Calculated properties

When a gain peak (mostly the O-H stretch of hydrogen-bonded OH bonded to two Al and Hf; the higher in wavenumber of 2 such) in the infrared difference spectrum (after less before, reacting groups only, field normal to the surface, 20 cm-1 line width) of the step O-H* + Hf(OMe)4 → O-Hf(OMe)3* + MeOH on hydroxylated α-Al2O3(0001), with 15.3 bridging OH per nm² (1.4 nm² cell) is calculated with r²SCAN+rVV10 (remark: not checked against measurements; the product may have lower forms), the infrared intensity gained (per cell, as that of one line of the same height) is 3.5 km/mol. We ran r²SCAN+rVV10 on a gain peak (mostly the antisymmetric N-C stretch of CH3 bonded to N) in the infrared difference spectrum (after less before, reacting groups only, field normal to the surface, 20 cm-1 line width) of the step O-Mo(NMe2)3* → O-MoH(NMe2)2* + MeN=CH2 (earlier: Mo(NMe2)4 binds at O-H and loses NMe2 as HNMe2) on SiO2(101) (α-cristobalite, 4.9 single silanols/nm²) (slab model with a cell area of 1.6 nm²) (remark: not checked against measurements; the product may have lower forms) and found that its infrared intensity gained (per cell, as that of one line of the same height) is 15 km/mol. We ran r²SCAN+rVV10 on a gain peak (mostly the umbrella of CH3 bonded to Si) in the infrared difference spectrum (after less before, reacting groups only, field normal to the surface, 20 cm-1 line width) of the step SiH3CH3(g) → SiH2CH3* + H* (at two bonded surface atoms (bare Ge and bare Ge)) on otherwise H-saturated Si(110) surface (slab model with a cell area of 1.3 nm²) (remark: not checked against measurements; the product may have lower forms) and found that its infrared intensity gained (per cell, as that of one line of the same height) is 3.6 km/mol. When a gain peak (mostly the antisymmetric N-H stretch of NH2 bonded to Hf) in the infrared difference spectrum (after less before, reacting groups only, field normal to the surface, 20 cm-1 line width) of the step N-H* + N-Hf(NH2)3* → (N)2Hf(NH2)2* + NH3 (earlier: HfCl4 binds at N-H and loses Cl as HCl, then NH3 replaces the grafted group's Cl with NH2, releasing HCl (three times)) on AlN(10-10) with 1 ML NH2 atop surface Al and 1 ML H atop surface N (one per site) (slab model with a cell area of 0.9 nm²) is calculated with r²SCAN+rVV10 (remark: not checked against measurements; the product may have lower forms), the infrared intensity gained (per cell, as that of one line of the same height) is 4.7 km/mol. We ran r²SCAN+rVV10 on a gain peak (mostly the bend of NH bonded to Ga and Si) in the infrared difference spectrum (after less before, reacting groups only, field normal to the surface, 20 cm-1 line width) of the step N-H* + SiMe3(NMe2) → N-SiMe3* + HNMe2 on GaN(10-10) with 1 ML NH2 atop surface Ga and 1 ML H atop surface N (one per site) (slab model with a cell area of 1.0 nm²) (remark: not checked against measurements; the product may have lower forms) and found that its infrared intensity gained (per cell, as that of one line of the same height) is 33 km/mol. We ran r²SCAN+rVV10 on a gain peak (mostly the antisymmetric C-H stretch of CH3 bonded to C; the higher in wavenumber of 2 such) in the infrared difference spectrum (after less before, reacting groups only, field normal to the surface, 20 cm-1 line width) of the step ZnEt2 → ZnEt* + Et* on clean Rh(111) (slab model with a cell area of 1.0 nm²) (remark: not checked against measurements; the product may have lower forms) and found that its infrared intensity gained (per cell, as that of one line of the same height) is 20 km/mol. When a gain peak (mostly the bend of CH bonded to two C and N) in the infrared difference spectrum (after less before, reacting groups only, field normal to the surface, 20 cm-1 line width) of the step SiH3(NiPr2) → SiH3* + NiPr2* on bare Mo(110) (1.1 nm² cell) is calculated with r²SCAN+rVV10 (remark: not checked against measurements; the product may have lower forms), the infrared intensity gained (per cell, as that of one line of the same height) is 8.2 km/mol. When a gain peak (mostly the antisymmetric deformation of CH3 bonded to Si) in the infrared difference spectrum (after less before, reacting groups only, field normal to the surface, 20 cm-1 line width) of the step O-H* + SiMe3(NMe2) → O-SiMe3* + HNMe2 on TiN(111), with a full layer of O in the places of the next N, and H on one O in three (0.9 nm² cell) is calculated with r²SCAN+rVV10 (remark: not checked against measurements; an idealized termination; the product may have lower forms), the infrared intensity gained (per cell, as that of one line of the same height) is 12 km/mol.